compound & space group & system & theory & result \\
\hline
Ag5Cu & Pmmm & - & PET-MAD-S 1.6 (machine-learned potential) & E_f 0.06 eV atom⁻¹ \\
BaFe2C2 & I4/mmm, tetragonal & - & HSE06 & lowest ω_opt(Γ) (< 0 if imaginary) 87.81 cm⁻¹ \\
LaFClI & R3m, rhombohedral & ε_biax = +1.5% in the (0001) plane & LDA & calculated direct band gap 2.897 eV \\
PtSnSeS2 & C2/m, monoclinic & ε_biax = -0.75% in the (010) plane & rVV10 & strain energy Es 0.439 meV/atom; avg. in-plane stress (+ = tension) -0.379 GPa \\
MgZn5S3Se3 & P3m1, trigonal & - & r2SCANh & calculated band-gap energy 2.69 eV \\
ordered CsSi0.5Ge0.5H3 & Pm, monoclinic & - & PBEsol+D3 & harmonic mean of the directional hole effective masses 1.215 mₑ \\
HfTaPdSb3 & I212121, orthorhombic & - & HSE06 & calculated band-gap energy 0.00 eV \\
ordered RbIBr0.5Cl0.5 & Cm, monoclinic & +2.25% shear, axes [001] and [010] & vdW-DF-cx & calculated band-gap energy 1.96 eV \\
NbW2S4Te2 & Cm, monoclinic & under an applied pressure of 4.5 GPa & rVV10 & atomic volume 20.0 A^3/atom \\
MgZn2WAs4 & I-42m, tetragonal & - & PBEsol & average DOS within approximately ±0.2 eV of the Fermi level 0.111 states/eV per atom; polycrystalline shear modulus in the Voigt-Reuss-Hill approximation 15.21 GPa; polycrystalline Young's modulus (Hill) 42.24 GPa; c11 83.63 GPa; c12 52.59 GPa; c13 53.80 GPa \\
La2ScSnN & P4/mmm, tetragonal & constrained to the La2YSnN lattice & PBEsol & average DOS within approximately ±0.2 eV of the Fermi level 0.916 states/eV per atom; direction-averaged ωp 3.583 eV; in-plane Drude plasma frequency 3.551 eV; c-axis Drude plasma frequency 3.645 eV; direction-averaged ρλ 14.78 10⁻¹⁶ Ω m²; resistivity–mean free path product in the basal plane 15.54 10⁻¹⁶ Ω m² \\
Al2B3N5 & Imm2, orthorhombic & ε_biax = -2% in the (001) plane & TM & atomic volume 7.4 A^3/atom \\